Computed values

We ran r2SCAN+D3(BJ) on an iodine-on-selenium substitution (next to 3 Ti) in trigonal TiSn2S2Se4 in P-3m1, #164 (1 in 16) (remark: doubtful) and found that its substitution energy is -0.16 eV. When monoclinic ScSbO4 in P2_1/c, #14 is calculated with r2SCAN+D3(BJ), the mean atomic volume is 11.7 Å³ per atom. When tetragonal K2MnF5 in P4/mmm, #123 is calculated with PBEsol (remark: not the ground state), the highest zone-center phonon frequency of the computed cell is 547.3 cm^-1 and the largest local magnetic moment (spin contribution) is 3.646 Bohr magnetons. When the (110) surface plane of orthorhombic Ca4AuSnN2 in Amm2, #38 (7.1 Å film) is calculated with r2SCAN, the average nearest-neighbour interatomic distance is 2.366 Å, the height difference between the highest and lowest nuclei in the film is 6.011 Å and the smallest interatomic separation is 2.028 Å. We ran SOGGA11 on a neutral Fe vacancy in Fe2CoSnN in P4/mmm (30-atom cell) and found that its density of states within about 0.4 eV of the Fermi energy is 0.994 states/eV per atom, its spin polarization ratio near the Fermi energy is -8.78 %, its net μ_spin per cell is 14.49 Bohr magnetons and its largest local magnetic moment (spin contribution) is 1.308 Bohr magnetons. We ran LDA on the (110) surface plane of tetragonal Ru4RhPt3 in P4mm, #99 (9.5 Å film) and found that its density of states within about 0.2 eV of the Fermi energy is 1.308 states/eV per atom. When the (110) surface plane of cubic RuCuZn2 in Fm-3m, #225 (8.3 Å film) is calculated with HSE06 (remark: doubtful: the average over energy may be far from the value at the Fermi level itself, and can even change the other way), the density of states within about 0.2 eV of the Fermi energy is 0.243 states/eV per atom. We ran SevenNet-l3i5 (machine-learned potential) on monoclinic IrPt7Ni2 in Cm, #8 and found that its formation energy is 0.07 eV per atom. When the (100) surface plane of tetragonal ordered Zr0.25Ti0.75N in I4/mmm, #139 (8.6 Å film) is calculated with SevenNet-0 (machine-learned potential), the E_surf is 1.27 J/m2. When a molybdenum-on-hafnium substitution in tetragonal Hf2TaPt9 in P4/mmm, #123 (1 in 4) is calculated with MACE-MPA-0 (machine-learned potential), the substitution energy is 4.32 eV. When a neutral indium-site vacancy in tetragonal Nb2In in I4/mmm, #139 (27-atom cell) is calculated with HSE06, the density of states within about 0.4 eV of the Fermi energy is 0.597 states/eV per atom. When a neutral niobium-site vacancy (site 1 of 3) in orthorhombic ordered ZrTa0.25Nb0.75N2 in Amm2, #38 (32-atom cell) is calculated with HSE06, the density of states within about 0.4 eV of the Fermi energy is 0.306 states/eV per atom. When the (11-20) surface plane of rhombohedral Pb4SnSSe4 in R3m, #160 (6.4 Å film) is calculated with r2SCAN, the E_surf is 0.44 J/m2. We ran HSE06 on the (11-20) surface of BaSrTe2 in R3m (4.7 Å film) and found that its calculated band gap E_g is 2.54 eV. We ran PBEsol on HfTa4Nb5 in P4/mmm (remark: without LO-TO splitting) and found that its highest optical phonon frequency at Γ is 198 cm^-1. When an isolated sheet of monoclinic Ta2WMo2S10 in Cm, #8 (2 layers) is calculated with r2SCAN, the calculated band gap E_g is 0.00 eV. We ran HISS on RbO8 in C2/m and found that its density of states within about 0.4 eV of the Fermi energy is 0.166 states/eV per atom. We ran r2SCAN+rVV10 on a silver-on-rhodium substitution in rhombohedral Sc4RhNi2Zn in R-3m, #166 (1 in 4) and found that its substitution energy is 1.86 eV. When triclinic ordered Ba4Si0.5Ge0.5Br4 in P-1, #2 is calculated with r2SCAN, the formation energy is -1.97 eV per atom. When a neutral Al interstitial in Sr2In2Al in C2/m (30-atom cell, from the pure elements) is calculated with SOGGA11 (remark: doubtful: it includes the strain energy of another functional's geometry), the ΔE_f is 1.28 eV. We ran LDA on the (100) surface plane of orthorhombic NiTi in Pnma, #62 (10.2 Å film) and found that its density of states within about 0.2 eV of the Fermi energy is 1.144 states/eV per atom. When rhombohedral ordered Mg0.5Zn0.375Hg0.125F in R-3m, #166 is calculated with PBEsol (remark: doubtful: the cell and its end members may not have kept one structure), the mixing energy relative to MgHgF2 and MgZnF2 in the R-3m structure is -4.273 meV per atom. We ran PET-OMat-S (machine-learned potential) on the (100) surface plane of tetragonal SrAg2GaSi in I4mm, #107 (6.7 Å film) and found that its E_surf is 0.74 J/m2. We ran WC on the (110) surface of Au2AgZn in P4/mmm (8.3 Å film) and found that its calculated band gap E_g is 0.00 eV. When a nitrogen-on-oxygen substitution (site 1 of 6) in orthorhombic ordered Zr0.75Hf0.25O2 in Pmm2, #25 (6.25% N) is calculated with r2SCAN, the calculated largest eigenvalue gap in the neighborhood of the Fermi level is 1.978 eV and the calculated ε(lowest unoccupied) − ε(highest occupied) is 1.978 eV. When a vanadium-on-zirconium substitution in cubic Sr2ZrAlO6 in Fm-3m, #225 (1 in 4) is calculated with rev-vdW-DF2, the density of states within about 0.4 eV of the Fermi energy is 0.396 states/eV per atom. We ran PBEsol on Cs2ZnSbH in P21/m and found that its bulk modulus is 15 GPa. We ran optB88-vdW on a sodium-on-calcium substitution in hexagonal ordered Ba0.5Ca0.5S in P6_3/mmc, #194 (1 in 8) and found that its calculated largest eigenvalue gap in the neighborhood of the Fermi level is 2.161 eV and its calculated ε(lowest unoccupied) − ε(highest occupied) is 0.000 eV. We ran r2SCAN on Y2AuP2O in C2/m and found that its formation energy is -1.89 eV per atom. We ran PET-MAD-S 1.6 (machine-learned potential) on tetragonal SrCa2Au3 in P4/mmm, #123 (remark: without LO-TO splitting) and found that its highest optical phonon frequency at Γ is 202 cm^-1. When a neutral indium-on-palladium antisite (site 1 of 4) in tetragonal Pd9CuIn2 in P4/mmm, #123 (24-atom cell, from the pure elements) is calculated with r2SCAN, the ΔE_f is -1.67 eV. When monoclinic Sc5ZrSb6 in C2/m, #12 is calculated with r2SCAN, the density of states within about 0.4 eV of the Fermi energy is 0.283 states/eV per atom.